Si2N2O [Cmc21], Mn on Si's site, net spin 3 μB at charge 0 and 4 μB at charge -1 by DFT-HSE06 (remark: such barriers missed their lab check, and real ones can be far lower) => non-radiative hole-capture barrier by Marcus theory, starting from charge state -1 0.34 eV
wurtzite GaN, beryllium–vacancy complex (Be_Ga–Va_Ga), net spin 2 μB at charge 0 and 3 μB at charge -1 by DD-r²SCAN (remark: the same atoms are lower as another defect; may be a broken-symmetry spin state; the spin is unsure; the carrier's state changes on the way, so the curve is extrapolated; the carrier changes its orbital on the way; such barriers missed their lab check, and real ones can be far lower) => ΔE_b for e⁻ capture (Marcus), initial charge state 0 1.42 eV
β-Ga2O3 [C2/m], Sb on Ga's site, on the Ga site with 6 O neighbours at a mean 2.00 Å, net spin 1 μB at charge +1 and 0 μB at charge 0 by DD-r²SCAN (remark: one charge is never the lowest (negative U); such barriers missed their lab check, and real ones can be far lower) => ΔE_b for e⁻ capture (Marcus), initial charge state +1 0.01 eV
monoclinic HfO2 [P21/c], Ti on Hf's site next to interstitial Li, net spin 0 μB at charge +1 and 1 μB at charge 0 by DD-r²SCAN (remark: such barriers missed their lab check, and real ones can be far lower) => ΔE_b for e⁻ capture (Marcus), initial charge state +1 0.73 eV
beta-Si3N4 [P63/m], interstitial Ta, net spin 3 μB at charge +2 and 2 μB at charge +1 by HISS (remark: such barriers missed their lab check, and real ones can be far lower) => ΔE_b for e⁻ capture (Marcus), initial charge state +2 1.89 eV
cubic MgO [Fm3̄m, #225], oxygen interstitial (Oᵢ), net spin 1 μB at charge +1 and 0 μB at charge 0 by DD-r²SCAN (remark: such barriers missed their lab check, and real ones can be far lower) => non-radiative hole-capture barrier by Marcus theory, starting from charge state 0 0.00 eV
α-Al₂O₃, tungsten interstitial (Wᵢ), net spin 2 μB at charge +2 and 1 μB at charge +1 by HISS (remark: such barriers missed their lab check, and real ones can be far lower) => ΔE_b for e⁻ capture (Marcus), initial charge state +2 0.91 eV
alpha-quartz SiO₂, aluminum–hydrogen complex (Al_Si–Hᵢ), net spin 0 μB at charge 0 and 1 μB at charge -1 by DFT-r2SCAN (remark: one charge is never the lowest (negative U); other motions may carry the capture; one vibration describes it poorly; from an extrapolated curve; such barriers missed their lab check, and real ones can be far lower) => non-radiative hole-capture barrier by Marcus theory, starting from charge state -1 0.26 eV